Simulation summary

Calculations on ScSiSe3 (space group R-3) with r2SCAN+rVV10 yield a ⟨q<sub>Bader</sub>⟩(Sc) of 1.80 e, a ⟨q<sub>Bader</sub>⟩(Si) of 1.65 e and a ⟨q<sub>Bader</sub>⟩(Se) of -1.15 e.

With r2SCAN+rVV10, we obtain for Br7 In2 Pu2 (space group Cmmm, No. 65) a magnetic moment per atom of 1.00 μB/atom.